Q: What does r2SCAN+rVV10 give for Ca/Si co-substituted wurtzite AlN with cation-site fractions of 8.33% Ca and 8.33% Si ((0001) film, -2% biaxial strain, Al40Ca4Si4N48 SQS cell, homogeneous polarization switching via the h-BN-like structure)?
A: The mean anion displacement between the two polarization states, relative to the cations is 1.267 Å and the path-averaged effective charge of an anion is -2.93 e.

Task: estimate the r2SCAN+rVV10 result for polar Pca2₁ ZrO2 containing Gd on 6.25% of cation sites together with compensating O-site vacancies on 1.56% of O sites ((001) thin film, in-plane biaxial strain 0%, one Zr30Gd2O63 quasirandom supercell, homogeneous ferroelectric switching along the Pbcm path in which O²⁻ penetrates the cation planes).
Answer: mean anion displacement between the two polarization states, relative to the cations 0.738 Å and path-averaged effective charge of an anion -2.01 e

Q: What does r2SCAN+rVV10 give for polar Pca2₁ Hf0.5Zr0.5O2 containing Al on 6.25% of cation sites together with compensating O-site vacancies on 1.56% of O sites (Hf15Zr15Al2O63 SQS (one configuration), (111) film strained biaxially by 0%, collective polarization reversal with role reversal of polar and spacer layers)?
A: The mean anion displacement between the two polarization states, relative to the cations is 0.443 Å and the path-averaged effective charge of an anion is -1.96 e.

Q: What does r2SCAN+rVV10 give for polar orthorhombic (Pca21) Hf0.5Zr0.5O2 with Ni on 9.38% of the cation sites and compensating vacancies on 4.69% of the O sites (stress-free, one quasi-random Zr15Hf14Ni3O61 cell, uniform polarization reversal with oxygen crossing the cation planes, through Pbcm)?
A: The mean anion displacement between the two polarization states, relative to the cations is 0.775 Å and the path-averaged effective charge of an anion is -2.00 e.

Q: What does r2SCAN+rVV10 give for polar Pca2₁ HfO2 containing Ca on 3.12% of cation sites together with compensating O-site vacancies on 1.56% of O sites ((001) thin film, in-plane biaxial strain -1%, one Hf31CaO63 quasirandom supercell, homogeneous ferroelectric switching along the Pbcm path in which O²⁻ penetrates the cation planes)?
A: The mean anion displacement between the two polarization states, relative to the cations is 0.688 Å and the path-averaged effective charge of an anion is -2.00 e.

Task: estimate the r2SCAN+rVV10 result for polar orthorhombic (Pca21) ZrO2 with Y on 6.25% of the cation sites and compensating vacancies on 1.56% of the O sites ((001) film at -2% biaxial strain, one quasi-random Zr30Y2O63 cell, uniform polarization reversal through the tetragonal structure).
Answer: mean anion displacement between the two polarization states, relative to the cations 0.553 Å and path-averaged effective charge of an anion -2.05 e

Q: What does r2SCAN+rVV10 give for ZrO2:(Gd,Nb) in the polar Pca2₁ phase, on 6.25% and 6.25% of cation sites respectively (0 GPa, one Zr28Gd2Nb2O64 quasirandom supercell, spatially uniform +P to −P switching, tetragonal pathway)?
A: The mean anion displacement between the two polarization states, relative to the cations is 0.571 Å and the path-averaged effective charge of an anion is -1.98 e.

Q: What does r2SCAN+rVV10 give for polar orthorhombic (Pca21) HfO2 with Sn on 3.12% of the cation sites (stress-free, one quasi-random Hf31SnO64 cell, uniform polarization reversal with the polar and spacer layers swapping roles)?
A: The mean anion displacement between the two polarization states, relative to the cations is 0.568 Å and the path-averaged effective charge of an anion is -1.94 e.

Task: estimate the r2SCAN+rVV10 result for polar Pca2₁ HfO2 containing Sr on 3.12% of cation sites together with compensating O-site vacancies on 1.56% of O sites ((001) film, -1% biaxial strain, Hf31SrO63 SQS cell, homogeneous polarization switching via the tetragonal phase) (remark: the tetragonal structure is distorted).
Answer: mean anion displacement between the two polarization states, relative to the cations 0.547 Å and path-averaged effective charge of an anion -1.99 e

Task: estimate the r2SCAN+rVV10 result for polar orthorhombic (Pca21) HfO2 with La on 3.12% of the cation sites, Al on 3.12% of the cation sites and compensating vacancies on 1.56% of the O sites (stress-free, one quasi-random Hf30LaAlO63 cell, uniform polarization reversal with oxygen crossing the cation planes, through Pbcm).
Answer: mean anion displacement between the two polarization states, relative to the cations 0.705 Å and path-averaged effective charge of an anion -2.03 e

Task: estimate the r2SCAN+rVV10 result for polar orthorhombic (Pca21) Hf0.5Zr0.5O2 with Ge on 6.25% of the cation sites ((001) film at -3% biaxial strain, one quasi-random Hf15Zr15Ge2O64 cell, uniform polarization reversal with oxygen crossing the cation planes, through Pbcm).
Answer: mean anion displacement between the two polarization states, relative to the cations 0.731 Å and path-averaged effective charge of an anion -1.98 e

Task: estimate the r2SCAN+rVV10 result for polar Pca2₁ ZrO2 containing Ca on 3.12% of cation sites together with compensating O-site vacancies on 1.56% of O sites (0 GPa, one Zr31CaO63 quasirandom supercell, spatially uniform +P to −P switching, tetragonal pathway).
Answer: mean anion displacement between the two polarization states, relative to the cations 0.529 Å and path-averaged effective charge of an anion -1.97 e